Relaxed structures from a DFT study of these cases:
- bulk tetragonal (P4mm) BaTiO3; stress-free
- bulk fcc Pt; stress-free
- a shorted capacitor of tetragonal (P4mm) BaTiO3 (001) between Pt(001) electrodes; 17 cation planes thick, ending in TiO2, fcc Pt strained to fit the film, abrupt single-domain model

They can include metastable forms, forms that only their symmetry keeps from distorting, and reference structures, such as a clean host or a free molecule. Many lattices were held, and may come from another functional. Learned potentials proposed many of the starting structures, and made any amorphous part.

A periodic stack of film and electrode (1 Al, 8 Ba, 26 O, 10 Pt and 8 Ti atoms), relaxed in r2SCAN+rVV10 with its third lattice vector free:
53
Lattice="3.9652 0 0 0 3.9652 0 0 0 44.2151" pbc="T T T"
Ba 0 0 0.002
O 1.983 0 1.961
O 0 1.983 1.961
Ti 1.983 1.983 2.072
O 1.983 1.983 3.935
Ba 0 0 4.031
O 1.983 0 6
O 0 1.983 6
Ti 1.983 1.983 6.114
O 1.983 1.983 7.975
Ba 0 0 8.068
O 1.983 0 10.036
O 0 1.983 10.036
Ti 1.983 1.983 10.149
O 1.983 1.983 12.01
Ba 0 0 12.105
O 1.983 0 14.075
O 0 1.983 14.075
Ti 1.983 1.983 14.188
Ba 0 0 16.145
O 1.983 1.983 16.051
O 1.983 0 18.117
O 0 1.983 18.117
Ti 1.983 1.983 18.232
O 1.983 1.983 20.095
Ba 0 0 20.187
O 1.983 0 22.154
O 0 1.983 22.154
Ti 1.983 1.983 22.266
O 1.983 1.983 24.134
Ba 0 0 24.223
O 1.983 0 26.181
O 0 1.983 26.181
Ti 1.983 1.983 26.285
O 1.983 1.983 28.174
Ba 0 0 28.272
Al 1.983 1.983 30.049
O 1.983 0 30.119
O 0 1.983 30.119
Pt 1.983 0 32.228
Pt 0 1.983 32.228
Pt 0 0 34.229
Pt 1.983 1.983 34.218
Pt 1.983 0 36.163
Pt 0 1.983 36.163
Pt 0 0 38.094
Pt 1.983 1.983 38.113
Pt 1.983 0 40.1
Pt 0 1.983 40.1
O 1.983 0 42.213
O 0 1.983 42.213
Ti 1.983 1.983 42.242
O 1.983 1.983 44.117

A periodic stack of film and electrode (1 Al, 8 Ba, 26 O, 10 Pt and 8 Ti atoms), relaxed in r2SCAN+rVV10 with its third lattice vector free:
53
Lattice="3.9652 0 0 0 3.9652 0 0 0 44.2135" pbc="T T T"
O 1.983 1.983 0.012
Ti 1.983 1.983 1.897
O 1.983 0 2.003
O 0 1.983 2.003
Ba 0 0 3.959
O 1.983 1.983 4.049
Ti 1.983 1.983 5.916
O 1.983 0 6.027
O 0 1.983 6.027
Ba 0 0 7.998
O 1.983 1.983 8.089
Ti 1.983 1.983 9.954
O 1.983 0 10.065
O 0 1.983 10.065
Ba 0 0 12.036
O 1.983 1.983 12.128
Ti 1.983 1.983 13.991
O 1.983 0 14.103
O 0 1.983 14.103
Ba 0 0 16.073
O 1.983 1.983 16.163
Ti 1.983 1.983 18.026
O 1.983 0 18.138
O 0 1.983 18.138
Ba 0 0 20.11
O 1.983 1.983 20.202
Ti 1.983 1.983 22.066
O 1.983 0 22.176
O 0 1.983 22.176
Ba 0 0 24.144
O 1.983 1.983 24.237
Ti 1.983 1.983 26.1
O 1.983 0 26.21
O 0 1.983 26.21
Ba 0 0 28.169
O 1.983 1.983 28.265
Ti 1.983 1.983 30.142
O 1.983 0 30.172
O 0 1.983 30.172
Pt 1.983 0 32.285
Pt 0 1.983 32.285
Pt 0 0 34.295
Pt 1.983 1.983 34.275
Pt 1.983 0 36.228
Pt 0 1.983 36.228
Pt 0 0 38.166
Pt 1.983 1.983 38.174
Pt 1.983 0 40.169
Pt 0 1.983 40.169
O 1.983 0 42.28
O 0 1.983 42.28
Al 1.983 1.983 42.345
Ba 0 0 44.121
